Simulation summary

ZrF4(100) in the β phase, ligand transfer F* + SiHCl(CH3)2 → Cl* + SiHF(CH3)2, which hands Cl to a top Zr atom (originally bonded to 6 F), 1.54 nm² cell | transition-state theory on HSE06-D3(BJ)//r2SCAN+rVV10 (remark: r2SCAN+rVV10 missed its lab check on barriers) | log10 of the rate of crossing the barrier in s⁻¹ (from the gas at 1 Torr, per free site, 150 °C) -0.9 | log10 of the rate of crossing the barrier in s⁻¹ (from the gas at 1 Torr, per free site, 250 °C) -0.8 | log10 of the rate of crossing the barrier in s⁻¹ (from the gas at 1 Torr, per free site, 350 °C) -0.6 | log10 of the rate constant of crossing the barrier in s⁻¹ (from the adsorbed state, 150 °C) 1.3 | log10 of the rate constant of crossing the barrier in s⁻¹ (from the adsorbed state, 250 °C) 3.3 | log10 of the rate constant of crossing the barrier in s⁻¹ (from the adsorbed state, 350 °C) 4.7
amorphous In-Zn-O with In:Zn = 2:1, Zn atom (neighbours O at 2.04, 2.04, 2.07 and 2.20 Å; H at 1.72 Å; nearest metal Zn at 2.86 Å; 1.72 Å from the defect) at an O vacancy holding two H (charge +2; as one H on metal and a hydroxyl; the missing O was bonded to 2 In and 2 Zn; nearest metals In at 2.0 Å, Zn at 2.1 Å, In at 2.7 Å, Zn at 3.3 Å and Zn at 3.4 Å) | r2SCAN ΔSCF (remark: not checked against measurements; a learned potential made the glass; without the cell's charged background, about 0.2 eV higher per unit of positive charge) | core-level Zn 2p binding-energy shift (relative to its element's mean in the defect-free film) 0.00 eV
lanthanum oxide (La2O3) (space group P-3m1), A-type structure, in tension along [0001], other stresses relaxed | RPBE | true tensile stress (at 12.5% tensile strain) 7.07 GPa | true tensile stress (at 15% tensile strain) 6.20 GPa
amorphous In-Ga-O with In:Ga = 2:1, In atom (neighbours O at 2.06, 2.08, 2.11, 2.15 and 2.44 Å; nearest metal In at 3.26 Å; 5.48 Å from the defect) at an O vacancy holding one H (charge 0; as H on metal; the missing O was bonded to 2 In and 1 Ga; nearest metals Ga at 1.9 Å, In at 2.2 Å, In at 2.3 Å, In at 3.4 Å and In at 3.5 Å) | r2SCAN meta-GGA (remark: not checked against measurements; a learned potential made the glass; this method's Ga and In couplings were 30 to 70% too small in two measured radicals; the isotropic part lacks core polarization; this form is never the stable one in HSE06) | isotropic ¹¹⁵In hyperfine coupling 74.9 MHz | principal ¹¹⁵In hyperfine value (smallest in size) 73.4 MHz | principal ¹¹⁵In hyperfine value (middle in size) 74.0 MHz | principal ¹¹⁵In hyperfine value (largest in size) 77.4 MHz
a-In–Ga–Zn–O with cation ratio In:Ga:Zn = 1:2:1, O atom (bonded to 2 Ga and 1 Zn; 3.71 Å from the defect) at interstitial H (charge +1; as a hydroxyl; nearest metals Ga at 2.3 Å, Zn at 2.4 Å, Ga at 2.5 Å, Zn at 2.7 Å and Ga at 2.9 Å) | r2SCAN meta-GGA (remark: not checked against measurements; a learned potential made the glass; without the cell's charged background, about 0.2 eV higher per unit of positive charge; with the core hole its sign may differ) | initial-state O 1s binding-energy shift (relative to its element's mean in the defect-free film) -0.62 eV | initial-state O 1s binding-energy shift (relative to the same atom without the defect) 0.02 eV
Hf-doped InGaZnO4 (R3m, 11.1% of Zn sites substituted, 1.4×10²¹ cm⁻³), crystal with Ga and Zn in separate layers, periodic array of neutral dopants, at the undoped r2SCAN lattice, no spin-orbit coupling | HSE06 on r2SCAN geometries (remark: this method missed its lab check) | Fermi level above the valence band edge 4.827 eV | rise of the absorption edge 1.839 eV | optical effective mass of the electrons 0.596 m_e | unscreened plasma energy 2.51 eV
pair of bare Cu(111) and, as its reference, amorphous SiO2 with 4.1 OH/nm², initial uptake of HfCl4 after the inhibitor pivalic acid (100 Pa; a full layer wherever it stays), precursor at 10 Pa | transition-state theory on r2SCAN+rVV10 (no better than guessing on published processes) (remark: this method missed its lab check on sticking probabilities; first steps on ideal surfaces, not a film's selectivity; one patch of a glass that a learned potential made; the limits are for a further step that takes 1 s or no time; the slab has a lower form; this approach missed its lab check on selectivity; uptake on Cu(111) is rough; uptake on SiO2 may be too low) | lower limit of log10 of the uptake rate on Cu(111) over that on SiO2 (150 °C) -12.0 | lower limit of log10 of the uptake rate on Cu(111) over that on SiO2 (250 °C) -10.2 | upper limit of log10 of the uptake rate on Cu(111) over that on SiO2 (150 °C) -6.4 | upper limit of log10 of the uptake rate on Cu(111) over that on SiO2 (250 °C) -5.4
CH4 adsorbed on Ir(111) | optB88-vdW//rev-vdW-DF2 (remark: the same calculation in rev-vdW-DF2 missed its lab check on binding energies) | harmonic free energy of adsorption at 10 Pa (200 °C) 0.63 eV | harmonic free energy of adsorption at 10 Pa (300 °C) 0.78 eV | harmonic free energy of adsorption at 10 Pa (400 °C) 0.93 eV